First-principles data

Task: estimate the DFT-PBEsol result for monoclinic MoP2 (molybdenum diphosphide) (space group C2/m) ((001)-plane biaxial strain: +1.5%) (remark: without LO-TO splitting).
Answer: highest optical phonon frequency at Γ 456 cm^-1

Q: What does DFT-PBEsol give for LaFe2Ga2 (space group I4/mmm) (remark: without LO-TO splitting)?
A: The highest optical phonon frequency at Γ is 258 cm^-1.

Task: estimate the DFT-HSE06 result for Zr3Si5 (space group P-62m) (remark: without LO-TO splitting).
Answer: highest optical phonon frequency at Γ 434 cm^-1

Q: What does PET-OMAD-S (machine-learned potential) give for tetragonal MgAg2SnS4 (space group I-42m) (remark: without LO-TO splitting)?
A: The highest optical phonon frequency at Γ is 337 cm^-1.

Task: estimate the rVV10 result for monoclinic HfSe3 (hafnium triselenide) (space group P21/m) (remark: doubtful: the smearing may have much effect on the result; without LO-TO splitting).
Answer: highest optical phonon frequency at Γ 259 cm^-1
In the lab, it shows a highest zone-centre phonon of 296 cm⁻¹ (298 K, Ag mode, Raman).

Q: What does DFT-PBEsol give for monoclinic InGaAl2N3P (space group Pm) (remark: without LO-TO splitting)?
A: The highest optical phonon frequency at Γ is 601 cm^-1.

Task: estimate the DFT-r2SCAN result for cubic TiTaMnIr (space group F-43m) (remark: without LO-TO splitting).
Answer: highest optical phonon frequency at Γ 249 cm^-1

Task: estimate the spline MEAM (force field) result for W (space group Pm-3n) (+1.5% biaxial strain in the (001) plane, other dimensions held) (remark: without LO-TO splitting).
Answer: highest optical phonon frequency at Γ 233 cm^-1

Q: What does EAM (force field) give for orthorhombic PtCuAl (space group Imm2) (remark: doubtful: it relaxed to a cell whose proportions differ from the given one's by over 8%; without LO-TO splitting)?
A: The highest optical phonon frequency at Γ is 285 cm^-1.

Q: What does DFT-r2SCAN give for monoclinic ScGaN2 (space group P2/m) (under biaxial strain of +2.4% in the (100) plane, other dimensions fixed) (remark: without LO-TO splitting)?
A: The highest optical phonon frequency at Γ is 680 cm^-1.

Task: estimate the vdW-DF-C09 result for trigonal SrMg2H6 (space group P-31m) ((11-20)-plane biaxial strain: -0.75%) (remark: without LO-TO splitting).
Answer: highest optical phonon frequency at Γ 1360 cm^-1

Task: estimate the optPBE-vdW result for cubic Fr2MoAgI6 (space group Fm-3m) (remark: without LO-TO splitting).
Answer: highest optical phonon frequency at Γ 160 cm^-1

Q: What does DFT-r2SCAN give for cubic Ca3GaN (space group Pm-3m) (remark: without LO-TO splitting)?
A: The highest optical phonon frequency at Γ is 310 cm^-1.

Task: estimate the DFT-r2SCAN result for orthorhombic Ba2CuO3 (space group Immm) ((001)-plane biaxial strain: +1.5%) (remark: without LO-TO splitting).
Answer: highest optical phonon frequency at Γ 484 cm^-1

Task: estimate the DFT-PBEsol result for B4P3Sb (space group P3m1) (remark: without LO-TO splitting).
Answer: highest optical phonon frequency at Γ 790 cm^-1

Q: What does MACE-MPA-0 (machine-learned potential) give for hexagonal VIrCo (space group P63/mmc) ((0001)-plane biaxial strain: +1.5%) (remark: without LO-TO splitting)?
A: The highest optical phonon frequency at Γ is 202 cm^-1.

Task: estimate the DFT-PBEsol result for Ag2PbSiS2Se2 (space group Fmm2) (remark: without LO-TO splitting).
Answer: highest optical phonon frequency at Γ 494 cm^-1

Task: estimate the PET-OMAD-S (machine-learned potential) result for L12 TiAl3 (space group Pm-3m) (+1% uniaxial strain along [110], other dimensions held) (remark: without LO-TO splitting).
Answer: highest optical phonon frequency at Γ 335 cm^-1

Task: estimate the DFT-r2SCAN result for tetragonal Y6Cd2AlIn3 (space group I4mm) (remark: without LO-TO splitting).
Answer: highest optical phonon frequency at Γ 225 cm^-1

Task: estimate the DFT-HSE06 result for rhombohedral Al3B2As5 (space group R3m) ((10-10)-plane biaxial strain: -1.2%) (remark: without LO-TO splitting).
Answer: highest optical phonon frequency at Γ 693 cm^-1

Q: What does DFT-PBEsol give for Li3WO3F3 (space group R3) (remark: without LO-TO splitting)?
A: The highest optical phonon frequency at Γ is 927 cm^-1.

Task: estimate the DFT-r2SCAN result for cubic PtAg3 (space group Pm-3m) (uniaxial strain ∥ [001]: +2%) (remark: without LO-TO splitting).
Answer: highest optical phonon frequency at Γ 176 cm^-1

Task: estimate the DFT-PBEsol result for tetragonal TiNiAg (space group I4mm) (remark: without LO-TO splitting).
Answer: highest optical phonon frequency at Γ 268 cm^-1

Q: What does r2SCAN+D3(BJ) give for trigonal MoBr6 (space group P-31m) (under 1.5 GPa) (remark: without LO-TO splitting)?
A: The highest optical phonon frequency at Γ is 240 cm^-1.